Relaxed structures from a DFT study of the reaction Al(hfac)* → Al* + hfac* on Al-terminated θ-CuAl2(001) precovered with 8.2 F per nm²

They can include metastable forms and reference structures, such as a clean host or a free molecule. Learned potentials proposed many of the starting structures, and made any amorphous part.

A slab (Al80Cu30F15), relaxed in rev-vdW-DF2 with the first 60 atoms held:
125
Lattice="13.5152 0 0 0 13.5152 0 0 0 25" pbc="T T F"
Al 2.275 0.068 6
Al 5.474 0.428 6
Al 13.447 2.275 6
Al 3.131 2.635 6
Al 7.681 2.771 6
Al 10.88 3.131 6
Al 5.338 4.978 6
Al 8.537 5.338 6
Al 13.087 5.474 6
Al 2.771 5.834 6
Al 10.744 7.681 6
Al 0.428 8.041 6
Al 4.978 8.177 6
Al 8.177 8.537 6
Al 2.635 10.384 6
Al 5.834 10.744 6
Al 10.384 10.88 6
Al 0.068 11.24 6
Al 8.041 13.087 6
Al 11.24 13.447 6
Cu 0 0 7.218
Cu 9.461 1.352 7.218
Cu 5.406 2.703 7.218
Cu 1.352 4.055 7.218
Cu 10.812 5.406 7.218
Cu 6.758 6.758 7.218
Cu 2.703 8.109 7.218
Cu 12.164 9.461 7.218
Cu 8.109 10.812 7.218
Cu 4.055 12.164 7.218
Al 3.987 0.924 8.435
Al 7.186 1.284 8.435
Al 11.736 1.419 8.435
Al 1.419 1.779 8.435
Al 9.393 3.627 8.435
Al 12.591 3.987 8.435
Al 3.627 4.122 8.435
Al 6.826 4.482 8.435
Al 1.284 6.33 8.435
Al 4.482 6.69 8.435
Al 9.033 6.826 8.435
Al 12.232 7.186 8.435
Al 6.69 9.033 8.435
Al 9.889 9.393 8.435
Al 0.924 9.529 8.435
Al 4.122 9.889 8.435
Al 12.096 11.736 8.435
Al 1.779 12.096 8.435
Al 6.33 12.232 8.435
Al 9.529 12.591 8.435
Cu 0 0 9.653
Cu 9.461 1.352 9.653
Cu 5.406 2.703 9.653
Cu 1.352 4.055 9.653
Cu 10.812 5.406 9.653
Cu 6.758 6.758 9.653
Cu 2.703 8.109 9.653
Cu 12.164 9.461 9.653
Cu 8.109 10.812 9.653
Cu 4.055 12.164 9.653
Al 11.017 3.08 10.712
Al 13.143 5.538 10.741
Al 2.889 5.786 10.725
Al 10.38 10.887 10.719
Al 11.212 13.386 10.703
Al 2.289 0.124 10.833
Al 7.654 2.824 10.764
Al 8.531 5.356 10.786
Al 10.742 7.695 10.826
Al 0.477 8.039 10.8
Al 4.977 8.159 10.817
Al 8.285 8.533 10.762
Al 5.79 10.733 10.778
Al 0.123 11.203 10.762
Al 8.004 13.103 10.839
Al 5.43 0.391 10.863
Al 2.707 10.358 10.874
Al 0.085 2.203 10.973
Al 3.144 2.676 10.954
Al 5.451 4.933 11.053
Cu 9.478 1.432 12.029
Cu 5.393 2.587 12.091
Cu 1.344 4.05 12.142
Cu 6.853 6.794 12.095
Cu 12.149 9.443 12.149
Cu 8.085 10.891 12.107
Cu 13.454 13.476 12.077
Cu 10.8 5.479 12.204
Cu 2.765 8.153 12.161
Cu 3.998 12.146 12.164
Al 9.202 3.708 12.811
Al 6.591 9.113 12.806
Al 12.516 3.894 12.9
Al 12.505 7.115 12.915
Al 0.905 9.598 13.036
Al 11.953 11.804 13.029
Al 1.656 12.058 13.013
Al 11.61 1.132 13.107
Al 7.228 1.202 13.051
Al 1.877 6.14 13.23
Al 4.519 6.754 13.218
Al 9.084 6.952 13.21
Al 9.976 9.911 13.191
Al 6.188 12.05 13.24
Al 9.373 12.77 13.286
Al 4.197 0.809 13.361
Al 4.309 4.141 13.59
Al 3.666 10.065 13.612
F 2.538 1.22 14.079
F 11.941 2.625 14.132
F 5.339 9.356 14.082
Al 1.722 2.832 14.162
F 8.076 4.09 14.171
Al 6.858 5.568 14.227
F 0.315 6.652 14.162
F 9.606 8.447 14.205
F 8.138 0.225 14.4
F 5.065 0.761 14.826
F 5.583 6.786 14.833
F 3.234 3.516 14.919
F 5.723 4.322 14.857
F 8.294 6.421 14.901
F 6.327 11.691 14.875
F 3.122 10.144 15.206
F 0.695 2.725 15.47
